Relaxed structures from a DFT study of an N dangling bond (backed by three Ga) near the interface of SiO2 on the polar faces of GaN

They can include metastable forms and reference structures, such as a clean host or a free molecule. Learned potentials proposed many of the starting structures, and made any amorphous part.

A reaction's end (Ga79H7N75O73Si33, charge +1), relaxed in r2SCAN:
267
Lattice="11.4786 0 0 -0.4415 11.4701 0 0.483 -0.349 25.1699" pbc="T T T"
N 2.311 8.853 0.414
N 8.481 7.243 0.519
N 4.585 11.122 0.601
N 9.391 4.208 0.701
N 3.235 5.743 0.748
N 0.129 6.491 0.714
N 5.411 8.03 0.689
N 1.903 0.485 0.83
N 6.29 4.969 0.79
N 10.716 9.591 0.811
N 7.706 10.391 0.818
N 10.319 1.204 0.893
N 7.204 1.958 0.888
N 4.132 2.747 0.938
N 1.023 3.481 0.854
Ga 4.062 9.36 1.24
Ga 8.067 5.479 1.328
Ga 1.883 7.076 1.277
Ga 10.283 7.762 1.266
Ga 7.203 8.584 1.339
Ga 1.039 10.109 1.313
Ga 6.751 0.145 1.393
Ga 3.724 0.911 1.361
Ga 8.991 2.453 1.449
Ga 11.14 4.754 1.378
Ga 4.992 6.246 1.433
Ga 0.568 1.717 1.503
Ga 5.894 3.235 1.501
Ga 2.771 4.003 1.468
Ga 9.45 10.908 1.486
N 10.261 7.795 3.244
N 4.094 9.334 3.222
N 6.753 0.143 3.338
N 3.686 0.912 3.325
N 11.156 4.738 3.325
N 8.077 5.519 3.283
N 4.99 6.279 3.345
N 1.904 7.063 3.252
N 7.194 8.558 3.279
N 1.03 10.088 3.269
N 0.588 1.691 3.416
N 8.96 2.456 3.389
N 5.876 3.218 3.414
N 2.775 3.99 3.383
N 9.418 10.861 3.404
Ga 0.126 6.538 3.92
Ga 5.42 8.075 3.949
Ga 2.349 8.832 3.942
Ga 1.918 0.393 3.973
Ga 10.293 1.182 4.033
Ga 7.194 1.925 4.012
Ga 4.098 2.698 4.014
Ga 1.005 3.484 4.013
Ga 9.39 4.253 3.987
Ga 6.325 5.014 4.001
Ga 3.215 5.787 3.972
Ga 8.519 7.29 3.957
Ga 10.749 9.561 3.951
Ga 7.639 10.338 3.981
Ga 4.546 11.098 3.97
N 1.901 0.391 5.919
N 7.178 1.928 5.942
N 1.002 3.47 5.935
N 9.378 4.254 5.925
N 6.311 5.013 5.936
N 3.232 5.773 5.907
N 0.132 6.532 5.882
N 8.511 7.291 5.908
N 5.431 8.063 5.905
N 2.354 8.839 5.895
N 10.753 9.569 5.898
N 7.639 10.336 5.927
N 4.549 11.1 5.923
N 10.291 1.172 5.971
N 4.086 2.703 5.954
Ga 11.155 4.74 6.549
Ga 1.91 7.049 6.52
Ga 10.278 7.803 6.549
Ga 6.759 0.141 6.578
Ga 3.656 0.903 6.567
Ga 0.599 1.68 6.579
Ga 8.944 2.46 6.55
Ga 5.865 3.226 6.572
Ga 2.755 4.002 6.57
Ga 8.061 5.52 6.607
Ga 4.989 6.282 6.587
Ga 7.194 8.56 6.586
Ga 4.115 9.323 6.586
Ga 1.02 10.091 6.587
Ga 9.42 10.829 6.556
N 1.933 7.049 8.442
N 6.768 0.142 8.528
N 3.647 0.904 8.512
N 0.611 1.671 8.53
N 8.925 2.455 8.472
N 5.849 3.231 8.511
N 2.723 4.013 8.505
N 11.146 4.718 8.486
N 4.994 6.276 8.543
N 10.268 7.801 8.495
N 7.202 8.56 8.543
N 9.439 10.814 8.499
N 8.038 5.511 8.563
N 4.131 9.319 8.551
N 1.021 10.095 8.558
Ga 10.273 1.175 9.029
Ga 0.164 6.524 9.016
Ga 7.168 1.95 9.144
Ga 4.054 2.73 9.076
Ga 9.377 4.221 9.144
Ga 4.549 11.134 9.137
Ga 1.912 0.399 9.242
Ga 0.981 3.461 9.202
Ga 3.218 5.775 9.19
Ga 8.518 7.286 9.209
Ga 5.464 8.031 9.218
Ga 2.34 8.798 9.156
Ga 10.751 9.545 9.219
Ga 7.679 10.345 9.177
Ga 6.268 4.987 9.252
N 10.236 1.185 10.903
N 0.227 6.522 10.879
N 3.989 2.759 10.955
N 7.127 1.956 11.089
N 9.359 4.204 11.081
N 3.229 5.766 11.109
N 2.379 8.799 11.101
N 7.744 10.367 11.12
N 4.537 11.152 11.114
N 0.903 3.43 11.221
N 8.514 7.267 11.18
N 5.488 8.051 11.233
N 1.932 0.406 11.295
N 6.218 4.955 11.259
N 10.791 9.486 11.25
Ga 4.133 9.343 11.497
Ga 11.108 4.844 11.62
Ga 6.802 0.159 11.708
Ga 0.436 1.572 11.719
Ga 8.924 2.415 11.68
Ga 5.721 3.118 11.733
Ga 10.352 7.595 11.685
Ga 9.54 10.906 11.689
Ga 3.752 1.048 11.755
Ga 2.722 4 11.803
Ga 8.018 5.449 11.778
Ga 1.898 6.999 11.799
Ga 7.276 8.614 11.888
Ga 1.094 10.032 11.922
Ga 4.916 6.267 11.967
O 10.626 6.042 13.069
O 10.96 0.322 13.195
O 4.878 2.025 13.207
H 2.743 3.934 13.326
H 1.684 6.921 13.306
O 6.645 -0.182 13.444
O 8.928 1.974 13.439
O 8.172 5.309 13.568
O 7.425 8.922 13.679
O 1.439 9.739 13.666
O 4.805 6.375 13.792
Si 9.819 0.915 14.263
Si 9.596 5.572 14.252
Si 7.08 10.337 14.399
Si 4.949 2.402 14.812
O 8.498 11.105 14.757
O 6.044 3.619 14.874
O 3.152 8.063 14.921
Si 2.371 9.478 14.938
O 3.537 10.624 14.926
O 10.121 4.231 14.961
Si 3.929 6.659 15.12
O 3.497 2.884 15.333
O 2.819 5.466 15.308
O 9.62 6.81 15.297
O 10.571 1.664 15.481
O 5.425 1.172 15.738
O 0.967 3.492 15.666
O 6.098 10.206 15.696
Si 10.88 3.193 15.934
Si 2.481 4.005 15.912
Si 4.734 11.048 15.943
O 7.36 5.817 16.045
Si 6.762 4.291 16.167
O 1.519 9.566 16.297
Si 8.505 6.923 16.449
O 4.778 6.766 16.54
O 7.888 3.268 16.703
O 8.154 8.498 16.657
O 10.464 9.851 16.838
O 5.608 4.418 17.307
O 10.338 3.341 17.475
O 2.603 4.098 17.5
Si 0.457 9.556 17.483
Si 8.987 9.632 17.475
O 4.228 10.745 17.451
O 8.067 10.952 17.672
Si 5.254 5.912 17.856
O 9.098 6.463 17.886
Si 8.807 3.184 18.043
O 0.48 8.118 18.255
O 0.867 10.731 18.539
O 6.58 6.404 18.704
O 8.553 1.799 18.825
Si 2.721 4.855 18.899
O 4.04 5.802 18.916
Si 4.841 -0.207 18.967
Si 7.969 0.303 18.974
O 9.345 9.184 19.002
O 6.374 0.278 19.14
O 8.34 4.338 19.094
Si 8.115 5.946 19.068
O 3.921 1.122 19.177
O 1.43 5.781 19.202
Si 0.956 7.284 19.561
O 2.87 3.634 19.935
O 3.994 10.037 19.977
Si 1.15 -0.176 20.05
O 1.571 1.38 20.209
Si 3.051 2.059 20.177
O 2.221 8.053 20.208
O 8.103 11.068 20.33
Si 9.385 10.087 20.351
O 8.574 6.581 20.481
O 10.659 11.067 20.505
O 11.205 7.141 20.632
Si 2.843 9.365 20.915
O 1.674 10.479 21.062
Si 9.748 7.357 21.283
O 9.416 8.934 21.472
O 3.888 2.084 21.567
O 5.262 -0.123 22.32
O 3.228 8.883 22.44
Si 4.738 1.337 22.664
O 9.683 6.775 22.833
H 6.901 1.604 22.956
O 6.126 2.139 23.201
O 5.714 8.898 23.371
O 11.104 4.565 23.533
O 1.119 7.633 23.507
O 9.758 2.22 23.634
O 8.426 4.421 23.575
O 2.356 4.986 23.584
O 1.123 1.191 23.71
O 4.935 4.265 23.67
O 7.002 6.504 23.694
O 7.712 -0.25 23.757
O 4.361 6.775 23.753
O 8.253 8.641 23.823
Si 2.278 8.701 23.757
Ga 5.532 10.613 23.811
O 9.861 10.671 23.783
O 3.708 1.071 23.921
Ga 0.794 5.88 23.928
O 1.665 10.213 23.852
Ga 6.694 4.454 24.023
Si 8.58 7.082 23.961
Ga 10.862 0.89 24.096
Si 9.829 3.765 24.053
Si 3.798 5.297 24.138
Si 5.737 7.532 24.108
Si 2.317 0.292 24.248
Si 8.403 10.19 24.217
H 7.711 1.58 25.037
H 1.52 3.091 24.999
H 11.143 9.347 24.963
H 4.623 2.455 25.094

A reaction's end (Ga79H7N75O73Si33, charge +1), relaxed in r2SCAN:
267
Lattice="11.4786 0 0 -0.4415 11.4701 0 0.483 -0.349 25.1699" pbc="T T T"
N 2.32 8.878 0.423
N 8.509 7.276 0.544
N 4.607 11.156 0.597
N 9.418 4.243 0.721
N 0.162 6.503 0.727
N 5.435 8.076 0.708
N 6.327 5.028 0.847
N 3.278 5.776 0.752
N 10.722 9.605 0.838
N 7.727 10.425 0.842
N 1.889 0.479 0.852
N 10.326 1.23 0.91
N 7.215 1.997 0.865
N 4.146 2.764 0.882
N 1.044 3.496 0.857
Ga 4.075 9.406 1.243
Ga 3.726 0.927 1.333
Ga 1.909 7.103 1.292
Ga 10.312 7.778 1.286
Ga 1.044 10.112 1.343
Ga 6.764 0.183 1.388
Ga 2.797 4.02 1.446
Ga 11.17 4.77 1.399
Ga 8.114 5.515 1.375
Ga 7.228 8.624 1.361
Ga 0.577 1.734 1.515
Ga 8.999 2.481 1.452
Ga 5.904 3.26 1.481
Ga 5.014 6.301 1.468
Ga 9.467 10.933 1.508
N 4.108 9.358 3.228
N 6.767 0.17 3.339
N 3.695 0.936 3.31
N 11.177 4.756 3.341
N 8.101 5.543 3.315
N 1.924 7.081 3.262
N 10.281 7.81 3.261
N 7.212 8.581 3.297
N 1.044 10.101 3.292
N 0.601 1.711 3.426
N 8.971 2.48 3.394
N 5.887 3.243 3.398
N 2.796 4.01 3.366
N 5.007 6.308 3.369
N 9.435 10.882 3.424
Ga 0.145 6.556 3.935
Ga 1.933 0.412 3.976
Ga 10.306 1.206 4.042
Ga 7.204 1.95 4.012
Ga 4.113 2.715 4.007
Ga 1.029 3.501 4.016
Ga 9.411 4.269 4.004
Ga 6.341 5.032 4.008
Ga 3.231 5.801 3.98
Ga 8.537 7.316 3.979
Ga 5.436 8.106 3.965
Ga 2.368 8.85 3.957
Ga 10.763 9.579 3.969
Ga 7.651 10.367 3.99
Ga 4.558 11.127 3.966
N 1.913 0.406 5.923
N 7.189 1.947 5.943
N 4.099 2.719 5.95
N 1.019 3.485 5.939
N 9.393 4.268 5.939
N 6.324 5.027 5.942
N 3.244 5.786 5.912
N 0.146 6.546 5.894
N 8.524 7.309 5.925
N 5.444 8.082 5.918
N 2.368 8.852 5.907
N 10.765 9.584 5.913
N 7.649 10.354 5.936
N 4.56 11.118 5.922
N 10.303 1.19 5.98
Ga 1.924 7.062 6.531
Ga 6.768 0.159 6.581
Ga 3.667 0.919 6.569
Ga 0.612 1.695 6.585
Ga 8.954 2.474 6.559
Ga 5.875 3.241 6.576
Ga 2.77 4.015 6.576
Ga 11.171 4.753 6.559
Ga 8.074 5.534 6.616
Ga 5.002 6.297 6.592
Ga 10.292 7.817 6.563
Ga 7.206 8.579 6.598
Ga 4.127 9.341 6.593
Ga 1.033 10.107 6.594
Ga 9.431 10.846 6.565
N 6.776 0.153 8.531
N 3.655 0.915 8.513
N 0.621 1.681 8.537
N 8.933 2.464 8.48
N 5.857 3.241 8.514
N 2.733 4.022 8.509
N 11.157 4.727 8.495
N 5.003 6.286 8.547
N 1.942 7.057 8.451
N 10.279 7.809 8.506
N 9.447 10.825 8.506
N 8.048 5.52 8.571
N 7.211 8.571 8.553
N 4.14 9.329 8.556
N 1.03 10.105 8.565
Ga 10.282 1.186 9.037
Ga 0.173 6.533 9.028
Ga 4.063 2.74 9.08
Ga 4.556 11.145 9.14
Ga 1.922 0.408 9.247
Ga 7.175 1.959 9.151
Ga 0.991 3.471 9.209
Ga 9.387 4.229 9.152
Ga 3.229 5.783 9.196
Ga 8.527 7.295 9.216
Ga 5.471 8.04 9.225
Ga 2.35 8.807 9.161
Ga 10.758 9.555 9.224
Ga 7.686 10.356 9.183
Ga 6.276 4.996 9.256
N 10.242 1.19 10.912
N 0.232 6.527 10.892
N 3.993 2.763 10.958
N 7.131 1.96 11.096
N 9.367 4.206 11.088
N 3.237 5.769 11.113
N 2.387 8.8 11.105
N 7.748 10.372 11.125
N 4.54 11.157 11.111
N 0.911 3.437 11.228
N 8.521 7.27 11.186
N 5.491 8.053 11.241
N 10.793 9.49 11.247
N 1.936 0.408 11.304
N 6.223 4.958 11.261
Ga 4.14 9.35 11.503
Ga 11.114 4.848 11.632
Ga 6.805 0.162 11.711
Ga 0.443 1.578 11.719
Ga 8.927 2.418 11.69
Ga 5.723 3.122 11.736
Ga 10.356 7.6 11.694
Ga 9.543 10.909 11.696
Ga 3.757 1.051 11.762
Ga 2.73 4.005 11.809
Ga 8.023 5.451 11.78
Ga 1.906 7.001 11.806
Ga 7.28 8.616 11.887
Ga 1.093 10.03 11.917
Ga 4.923 6.266 11.976
O 10.625 6.037 13.084
O 10.943 0.3 13.205
O 4.861 2.007 13.206
H 2.755 3.937 13.331
H 1.693 6.894 13.311
O 8.911 1.954 13.443
O 6.181 11.264 13.44
O 8.168 5.296 13.568
O 7.421 8.908 13.679
O 1.404 9.677 13.654
O 4.812 6.33 13.803
Si 9.8 0.895 14.269
Si 9.59 5.554 14.259
Si 7.059 10.318 14.398
Si 4.924 2.372 14.814
O 8.469 11.093 14.765
O 6.026 3.58 14.88
O 3.169 8.033 14.906
Si 2.348 9.425 14.918
O 3.494 10.594 14.896
O 10.108 4.205 14.959
Si 3.931 6.624 15.127
O 3.475 2.859 15.34
O 2.811 5.442 15.32
O 9.603 6.778 15.318
O 10.557 1.641 15.485
O 5.39 1.132 15.729
O 0.95 3.472 15.673
O 6.061 10.171 15.68
Si 10.864 3.17 15.939
Si 2.464 3.982 15.924
Si 4.692 11.008 15.918
O 7.343 5.761 16.051
Si 6.744 4.24 16.178
O 1.48 9.474 16.266
Si 8.476 6.872 16.461
O 4.769 6.726 16.555
O 7.869 3.215 16.708
O 8.082 8.436 16.659
O 10.41 9.734 16.795
O 5.589 4.372 17.317
Si 0.404 9.44 17.438
O 4.167 10.693 17.415
O 10.319 3.314 17.477
O 2.578 4.074 17.514
Si 8.936 9.569 17.456
O 8.041 10.905 17.648
Si 5.244 5.868 17.869
O 9.076 6.419 17.898
Si 8.791 3.135 18.047
O 0.452 8.006 18.214
O 0.794 10.611 18.494
O 6.567 6.354 18.721
O 8.542 1.743 18.814
Si 4.789 -0.225 18.918
Si 7.923 0.259 18.945
Si 2.714 4.813 18.922
O 4.033 5.757 18.934
O 9.295 9.121 18.982
O 6.324 0.261 19.065
O 3.872 1.11 19.104
O 8.322 4.287 19.1
Si 8.102 5.894 19.084
O 1.435 5.741 19.259
Si 0.935 7.247 19.562
O 2.868 3.578 19.946
O 3.933 10.042 19.948
Si 1.052 -0.221 19.964
O 1.413 1.356 19.955
Si 2.908 1.978 20.079
O 2.165 8.072 20.211
Si 9.31 10.036 20.323
O 8.017 10.995 20.3
O 8.565 6.516 20.505
O 10.577 11.024 20.456
O 11.181 7.121 20.627
Si 2.781 9.398 20.901
O 1.611 10.522 21.018
Si 9.73 7.329 21.283
O 9.36 8.897 21.457
O 3.49 1.777 21.565
O 5.276 -0.202 22.24
O 3.18 8.95 22.436
Si 4.567 1.175 22.551
O 9.713 6.793 22.851
O 5.735 2.222 22.96
H 5.341 3.123 22.99
O 5.755 8.963 23.379
O 11.168 4.553 23.545
O 1.151 7.594 23.498
O 5.08 4.46 23.644
O 8.497 4.502 23.59
O 2.436 4.986 23.588
O 1.124 1.208 23.739
O 9.77 2.259 23.661
O 7.039 6.591 23.714
O 7.749 -0.201 23.795
O 4.366 6.876 23.779
Si 2.256 8.709 23.761
O 8.299 8.686 23.847
Ga 5.575 10.696 23.782
O 9.89 10.695 23.802
O 3.7 0.856 23.922
Ga 0.852 5.859 23.945
O 1.525 10.164 23.884
Si 8.637 7.14 23.988
Ga 10.859 0.921 24.108
Si 9.871 3.795 24.075
Ga 6.816 4.684 24.114
Si 5.758 7.615 24.13
Si 3.851 5.381 24.152
Si 8.428 10.234 24.242
Si 2.258 0.233 24.27
H 7.727 1.605 25.01
H 4.661 2.422 25.033
H 1.525 3.091 25.004
H 11.159 9.372 24.992

A reaction's end (Ga79H7N75O73Si33, charge +1), relaxed in r2SCAN:
267
Lattice="11.4786 0 0 -0.4415 11.4701 0 0.483 -0.349 25.1699" pbc="T T T"
N 2.283 8.847 0.415
N 8.443 7.201 0.499
N 4.576 11.111 0.583
N 9.354 4.181 0.672
N 6.206 4.881 0.687
N 3.213 5.715 0.663
N 0.096 6.476 0.686
N 5.401 8.019 0.667
N 1.871 0.46 0.833
N 0.983 3.466 0.831
N 10.69 9.56 0.817
N 7.704 10.355 0.829
N 10.296 1.185 0.891
N 7.176 1.926 0.879
N 4.083 2.712 0.946
Ga 4.052 9.35 1.214
Ga 7.996 5.433 1.256
Ga 1.845 7.07 1.258
Ga 10.237 7.735 1.256
Ga 7.19 8.553 1.329
Ga 1.005 10.09 1.32
Ga 6.741 0.111 1.383
Ga 3.697 0.87 1.358
Ga 8.96 2.427 1.43
Ga 2.733 3.979 1.429
Ga 11.097 4.737 1.353
Ga 4.98 6.219 1.362
Ga 0.541 1.699 1.499
Ga 5.853 3.177 1.51
Ga 9.436 10.888 1.492
N 8.032 5.49 3.231
N 1.882 7.04 3.224
N 10.233 7.77 3.233
N 4.073 9.314 3.204
N 6.733 0.118 3.334
N 3.661 0.886 3.323
N 2.747 3.976 3.349
N 11.125 4.721 3.302
N 4.966 6.252 3.287
N 7.172 8.534 3.27
N 1.004 10.067 3.272
N 0.565 1.674 3.411
N 8.933 2.435 3.374
N 5.848 3.192 3.414
N 9.399 10.843 3.409
Ga 3.197 5.766 3.944
Ga 0.1 6.517 3.903
Ga 8.488 7.256 3.933
Ga 5.396 8.048 3.92
Ga 2.331 8.813 3.926
Ga 10.723 9.537 3.948
Ga 1.893 0.373 3.969
Ga 10.269 1.167 4.026
Ga 7.172 1.899 4.005
Ga 4.065 2.676 3.999
Ga 0.978 3.472 3.994
Ga 9.354 4.236 3.958
Ga 6.295 4.994 3.979
Ga 7.618 10.314 3.974
Ga 4.527 11.076 3.962
N 1.88 0.375 5.915
N 7.157 1.911 5.936
N 4.062 2.688 5.941
N 0.982 3.458 5.918
N 9.354 4.241 5.902
N 6.288 4.997 5.917
N 3.214 5.757 5.881
N 0.113 6.516 5.866
N 8.489 7.27 5.889
N 5.41 8.043 5.884
N 2.336 8.822 5.881
N 10.732 9.551 5.894
N 7.619 10.318 5.922
N 4.53 11.084 5.918
N 10.27 1.158 5.965
Ga 8.923 2.448 6.539
Ga 11.132 4.726 6.531
Ga 1.892 7.033 6.504
Ga 10.255 7.785 6.537
Ga 6.74 0.123 6.572
Ga 3.637 0.887 6.559
Ga 0.579 1.667 6.569
Ga 5.842 3.211 6.558
Ga 2.735 3.989 6.557
Ga 8.038 5.504 6.593
Ga 4.968 6.267 6.574
Ga 7.173 8.541 6.571
Ga 4.097 9.305 6.574
Ga 1.001 10.074 6.577
Ga 9.4 10.813 6.55
N 1.919 7.038 8.427
N 6.752 0.13 8.524
N 3.632 0.894 8.506
N 0.595 1.661 8.52
N 8.908 2.447 8.462
N 5.832 3.221 8.5
N 2.707 4.003 8.493
N 11.129 4.707 8.47
N 4.977 6.265 8.532
N 10.25 7.79 8.487
N 7.185 8.549 8.532
N 4.116 9.307 8.543
N 1.005 10.083 8.549
N 9.422 10.802 8.495
N 8.02 5.501 8.552
Ga 10.256 1.166 9.02
Ga 0.149 6.513 9
Ga 7.153 1.94 9.137
Ga 4.038 2.721 9.069
Ga 9.36 4.213 9.133
Ga 2.324 8.787 9.146
Ga 4.534 11.123 9.133
Ga 1.896 0.389 9.232
Ga 0.964 3.451 9.19
Ga 6.253 4.977 9.243
Ga 3.203 5.765 9.181
Ga 8.5 7.276 9.203
Ga 5.449 8.02 9.212
Ga 10.737 9.535 9.212
Ga 7.662 10.332 9.174
N 10.222 1.178 10.894
N 0.218 6.516 10.863
N 3.978 2.755 10.952
N 7.117 1.95 11.083
N 9.347 4.202 11.07
N 3.217 5.76 11.102
N 2.364 8.793 11.092
N 7.731 10.36 11.121
N 4.527 11.144 11.116
N 0.891 3.424 11.21
N 8.5 7.265 11.179
N 5.477 8.046 11.231
N 1.92 0.401 11.283
N 6.209 4.95 11.253
N 10.784 9.481 11.253
Ga 4.118 9.334 11.492
Ga 11.098 4.837 11.604
Ga 6.792 0.155 11.712
Ga 3.738 1.043 11.743
Ga 0.423 1.566 11.713
Ga 8.913 2.411 11.671
Ga 5.712 3.115 11.732
Ga 10.342 7.588 11.673
Ga 9.53 10.902 11.684
Ga 2.708 3.995 11.799
Ga 8.009 5.445 11.776
Ga 1.885 6.994 11.789
Ga 7.263 8.614 11.899
Ga 1.09 10.031 11.925
Ga 4.906 6.261 11.96
O 10.629 6.043 13.052
O 10.966 0.334 13.186
O 4.887 2.053 13.213
H 2.717 3.942 13.325
H 1.673 6.936 13.299
O 8.94 1.995 13.436
O 6.649 -0.156 13.456
O 8.18 5.315 13.568
O 7.4 8.941 13.694
O 1.495 9.796 13.669
O 4.802 6.364 13.786
Si 9.607 5.584 14.245
Si 9.83 0.935 14.258
Si 7.08 10.364 14.415
Si 4.974 2.441 14.815
O 8.511 11.123 14.752
O 6.073 3.655 14.871
O 3.187 8.095 14.896
Si 2.411 9.514 14.949
O 10.143 4.254 14.963
O 3.568 10.664 14.981
Si 3.947 6.685 15.12
O 3.524 2.929 15.34
O 9.643 6.837 15.273
O 2.83 5.505 15.354
O 10.593 1.688 15.469
O 0.991 3.518 15.689
O 6.12 10.259 15.735
O 5.453 1.223 15.755
Si 10.903 3.214 15.935
Si 2.504 4.032 15.939
O 7.394 5.856 16.045
Si 4.758 11.106 15.995
Si 6.795 4.328 16.161
O 1.569 9.577 16.318
Si 8.547 6.962 16.441
O 4.814 6.812 16.528
O 7.915 3.303 16.708
O 8.223 8.543 16.661
O 10.536 9.904 16.874
O 5.638 4.462 17.299
O 10.364 3.364 17.475
O 2.635 4.094 17.534
Si 0.53 9.622 17.523
Si 9.055 9.669 17.496
O 4.246 10.849 17.513
O 8.144 10.992 17.694
Si 5.296 5.96 17.842
O 9.144 6.493 17.873
Si 8.834 3.218 18.049
O 0.554 8.204 18.331
O 0.957 10.829 18.547
O 6.621 6.451 18.689
O 8.589 1.841 18.843
Si 2.771 4.89 18.91
O 4.082 5.846 18.904
Si 4.918 -0.176 19.049
Si 8.048 0.331 19.006
O 9.408 9.21 19.021
O 8.37 4.381 19.093
Si 8.156 5.99 19.058
O 6.459 0.268 19.176
O 1.482 5.819 19.206
O 4.053 1.169 19.376
Si 1.012 7.315 19.606
O 2.958 3.702 19.987
O 4.065 10.038 20.022
Si 1.235 -0.112 20.076
O 1.683 1.435 20.317
Si 3.154 2.14 20.307
O 2.282 8.053 20.284
Si 9.471 10.117 20.37
O 8.197 11.103 20.355
O 8.612 6.635 20.465
O 10.743 11.108 20.508
O 11.252 7.131 20.659
Si 2.899 9.388 20.956
O 1.738 10.508 21.073
Si 9.79 7.374 21.294
O 9.512 8.96 21.488
O 3.997 2.31 21.723
O 5.396 0.042 22.302
O 3.252 8.96 22.5
H 4.494 3.89 22.622
Si 4.829 1.435 22.799
O 9.686 6.757 22.829
O 4.847 4.508 23.305
O 5.74 8.942 23.355
O 11.069 4.547 23.507
O 2.298 5.053 23.488
O 1.121 7.633 23.476
O 9.757 2.199 23.601
O 5.976 2.305 23.564
O 8.379 4.396 23.566
O 6.978 6.527 23.646
O 1.111 1.2 23.721
O 7.774 -0.251 23.794
O 4.321 6.884 23.767
O 8.289 8.625 23.815
Si 2.254 8.714 23.772
O 9.901 10.634 23.809
Ga 5.595 10.668 23.771
O 3.687 0.978 23.906
Ga 0.706 5.902 23.895
Si 8.537 7.047 23.931
O 1.568 10.191 23.865
Si 9.794 3.738 24.02
Ga 6.657 4 23.964
Ga 10.846 0.874 24.09
Si 3.694 5.441 24.081
Si 5.765 7.563 24.074
Si 2.28 0.263 24.248
Si 8.434 10.162 24.231
H 7.651 1.526 25.024
H 1.462 3.047 24.979
H 11.117 9.336 24.971
H 4.648 2.362 25.103
